We ran r2SCAN+rVV10 on Pb_Ag in AgNi₂AsO₆ (space group R3) (1 in every 4 substituted) and found that its net spin moment of the cell is 11 μB and its largest spin moment on one atom is 1.612 μB.
When Cl substituting for F (next to 2 Li and 2 Mn) in Li2MnF5 (space group P-1) (1 in 20) is calculated with PBEsol+U, the net spin moment of the cell is 0.000 μB and the largest spin moment on one atom is 3.780 μB.
When Se_I in K₂TeI₄ (space group I4/mmm) (1 in every 16 substituted) is calculated with DFT (LDA), the net spin moment of the cell is 1 μB and the largest spin moment on one atom is 0.199 μB.
When S_F in SrPO₃F (space group P2₁/c) (1 in every 4 substituted) is calculated with TASK, the net spin moment of the cell is 1 μB and the largest spin moment on one atom is 0.517 μB.
When Ni_Si in tetragonal SiS₂ (space group I4̄2d) (1 in every 8 substituted) is calculated with TASK, the net spin moment of the cell is 2 μB and the largest spin moment on one atom is 1.042 μB.
We ran r2SCAN+rVV10 on Ni_Cd in Ag₂CdSiS₄ (space group Pmn2₁) (1 in every 4 substituted) and found that its net spin moment of the cell is 2 μB and its largest spin moment on one atom is 1.467 μB.
When In_As (q = 0) (site 2 of 3) in InAl₄As₃Sb₂ (space group Cm) (simulation box of 30 atoms) is calculated with HLE16 (remark: doubtful), the net spin moment of the cell is 2.001 μB.
When Ir_Mg in MgSiO₃ post-perovskite (1 in every 6 substituted) is calculated with DFT (LDA), the net spin moment of the cell is 1 μB and the largest spin moment on one atom is 0.697 μB.
We ran DFT-r2SCAN on a neutral S vacancy (site 2 of 3) in La3CrAlS7 (space group P63) (24-atom cell) and found that its net spin moment of the cell is 8 μB and its largest spin moment on one atom is 3.697 μB.
When Feᵢ (q = 0) in YFe₂O₄ (space group C2/m) (simulation box of 28 atoms) is calculated with DFT-r2SCAN, the net spin moment of the cell is 3.998 μB and the largest spin moment on one atom is 3.653 μB.
We ran N12 on W_Sn in Ca₂SnO₄ (space group Pbam) (1 in every 4 substituted) and found that its net spin moment of the cell is 0.001 μB and its largest spin moment on one atom is 0.000 μB.
We ran DFT-PBEsol on Zn_Al in β-Al₂TiO₅ (1 in every 12 substituted) and found that its net spin moment of the cell is 1 μB and its largest spin moment on one atom is 0.208 μB.
When V_In (q = 0) (site 7 of 8) in ordered InP₀.₈₇₅Sb₀.₁₂₅ (space group R3m) (simulation box of 48 atoms) is calculated with r2SCANh (remark: doubtful), the net spin moment of the cell is 0.500 μB and the largest spin moment on one atom is 0.083 μB.
We ran DFT-PBEsol on a Zn substitutional on B in tetragonal magnesium boronitride (Mg3BN3) (space group P4/mmm, no. 123) (1 in every 8 substituted) and found that its net spin moment of the cell is 1 μB and its largest spin moment on one atom is 0.115 μB.
When Co substituting for Ge in Cu2ZnGeTe4 (space group I-42m) (1 in 4) is calculated with DFT-PBEsol (remark: doubtful: the moment doesn't fit the electron count, so bands are partly filled on this k-mesh), the net spin moment of the cell is 2.108 μB and the largest spin moment on one atom is 1.461 μB.
We ran WC on V_Mg (q = 0) in BaMgPF (space group P4/nmm) (simulation box of 64 atoms) and found that its net spin moment of the cell is 1.992 μB and its largest spin moment on one atom is 0.297 μB.